Simulation summary

Compound & Symmetry & System & Theory & Remark & Surface energy [J/m2] & experiment \\
\hline
TaNb2C3 & P-3m1 & (10-10) surface, 10.9 Å film & PET-OMat-S (machine-learned potential) & - & 2.9 & - \\
B1 ZrN(001) & - & film thickness 9.2 Å & vdW-DF & doubtful: it includes the strain energy of another functional's geometry & 1.5 & - \\
Ti$_3$Sn$_2$Sb$_2$(001) & No. 12 & film thickness 16.1 Å & DFT (PBEsol) & - & 1.0 & - \\
YAlN2 & R3m & (11-20) surface, 5.1 Å film & DFT (LDA) & doubtful: it includes the strain energy of another functional's geometry & 1.4 & - \\
CuPt-ordered InGaAs$_2$(11$\bar{2}$0) & No. 160 & film thickness 8.4 Å & PBEsol+D3 & doubtful: it includes the strain energy of another functional's geometry & 0.7 & - \\
SrCd2P2 & P-3m1 & (0001) surface, 14.6 Å film & PW91 & doubtful: it includes the strain energy of another functional's geometry & 0.5 & - \\
ScTlSe$_2$(11$\bar{2}$0) & No. 166 & film thickness 5.8 Å & DFT (PBE) & doubtful: it includes the strain energy of another functional's geometry & 0.6 & - \\
NaScHgCd & P4mm & (110) surface, 7.4 Å film & PET-OMat-S (machine-learned potential) & - & 0.6 & - \\
Al$_4$C$_2$Si(11$\bar{2}$0) & No. 166 & film thickness 7.1 Å & PET-OMAD-S (machine-learned potential) & - & 1.3 & - \\
HfSiO4 & I41/amd & (110) surface, 11.7 Å film & DFT (PBEsol) & doubtful: it includes the strain energy of another functional's geometry & 1.4 & - \\
wurtzite AlAs(11$\bar{2}$0) & - & film thickness 6.1 Å & DFT (PBEsol) & doubtful: it includes the strain energy of another functional's geometry & 0.8 & - \\
AuGaAl & F-43m & (110) surface, 10.8 Å film & PET-OMat-S (machine-learned potential) & - & 0.9 & - \\
TaNb$_2$Ru$_9$(0001) & No. 164 & film thickness 13.3 Å & DFT (PBEsol) & - & 2.6 & - \\
C40 VSi$_2$(0001) & - & film thickness 8.5 Å & DFT (PBEsol) & doubtful: it includes the strain energy of another functional's geometry & 2.5 & - \\
NaLuS$_2$(11$\bar{2}$0) & No. 166 & film thickness 5.7 Å & PBE+D3 & doubtful: it includes the strain energy of another functional's geometry & 1.3 & - \\
Pd(001) & - & film thickness 13.7 Å & DFT (r2SCAN) & - & 1.7 & Pd (fcc, Fm-3m): mean surface energy = 2.1 J/m² \\
Rb$_4$HCl$_3$(110) & No. 123 & film thickness 16.2 Å & PET-MAD-S 1.6 (machine-learned potential) & - & 0.1 & - \\
MoGeSi(010) & No. 65 & film thickness 8.1 Å & DFT (PBE) & - & 1.6 & - \\
SrZn$_2$As$_2$(11$\bar{2}$0) & No. 164 & film thickness 4.3 Å & CHGNet 0.3.0 (machine-learned potential) & - & 0.3 & - \\
ZrTi$_2$N$_3$(110) & No. 139 & film thickness 8.8 Å & DFT (PBE) & - & 1.2 & - \\
Cu$_2$InAlO$_4$(10$\bar{1}$0) & No. 164 & film thickness 13.5 Å & DFT (PBE) & - & 0.3 & - \\
orthorhombic PdGe(010) & - & film thickness 5.3 Å & DFT (PBEsol) & - & 1.3 & - \\
C49 TiSi$_2$(001) & - & film thickness 3.6 Å & DFT (LDA) & doubtful: it includes the strain energy of another functional's geometry & 2.0 & - \\
Al$_2$O$_3$(11$\bar{2}$0) & No. 160 & film thickness 9.1 Å & PET-OMAD-S (machine-learned potential) & - & 1.6 & Al2O3 (phase not stated): mean surface energy = 0.905 J/m² (polycrystal) \\
AgTlSe(010) & No. 62 & film thickness 6.9 Å & DFT (LDA) & doubtful: it includes the strain energy of another functional's geometry & 0.4 & - \\
CdZnSb$_4$(110) & No. 22 & film thickness 4.6 Å & PET-OMat-S (machine-learned potential) & - & 0.3 & - \\
chalcopyrite CdGeAs$_2$(110) & - & film thickness 8.6 Å & DFT (r2SCAN) & - & 0.6 & - \\
VW(010) & No. 65 & film thickness 11.0 Å & DFT (PBEsol) & - & 3.2 & - \\
LiF(001) & - & film thickness 16.0 Å & DFT (PBEsol) & - & 0.4 & LiF (Fm-3m): surface energy = 0.34 J/m² (experimental) \\
CuBiSCl2 & Cmcm & (100) surface, 8.0 Å film & DFT (PBE) & - & 0.2 & - \\
rhombohedral CsGeCl$_3$(11$\bar{2}$0) & - & film thickness 7.7 Å & DFT (r2SCAN) & - & 0.1 & - \\
β-Cu$_2$P$_2$O$_7$(110) & No. 12 & film thickness 15.6 Å & MACE-MPA-0 (machine-learned potential) & - & 0.3 & - \\